Computed values

Compound; Symmetry; Method; Remark; Result
HfMoSb4; Cm; r2SCAN; -; incompressibility 97 GPa
tetragonal BiOBr; -; r2SCAN+rVV10; -; magnetization M 0.0 μ_B/atom
Sc₃TaN₄; Cmmm, orthorhombic; r2SCAN; -; magnetization M 0.0 μ_B/atom
Tm₂MgS₄ thiospinel; -; r2SCAN; 4f moments left out; magnetization M 0.0 μ_B/atom
BiScTeO₆; P-31c, trigonal; HSE06; -; calculated lowest direct bandgap 3.50 eV
Ag2MgSiS4; I-42m; r2SCAN; -; "energy separation to the next conduction band at the CBM 1.38 eV; minimum splitting between the top two valence bands near the VBM 0.00 eV; minimum eigenvalue of the hole effective-mass tensor 0.97 m0; mh* along the heaviest direction 29.58 m0; absolute VBM offset between spin channels 0.00 eV; splitting between the top two valence bands at the VBM 0.52 eV"
Ba₈La₁₅TiO₃₂; C2/m, monoclinic; r2SCAN; -; incompressibility 92 GPa
orthorhombic LaRhO₃ (121) surface; -; r2SCAN+rVV10; -; E_surf 1.8 J/m^2